Task: estimate the TPSS result for Al6P3SbAs2 in Pm (remark: doubtful: it includes the strain energy of another functional's geometry).
Answer: energy of mixing from Al2PAs and Al2PSb in the Pm structure 12.99 meV/atom

Task: estimate the HSEsol result for Al6P3Sb2As in Pm (remark: doubtful: it includes the strain energy of another functional's geometry).
Answer: energy of mixing from Al2PAs and Al2PSb in the Pm structure 14.87 meV/atom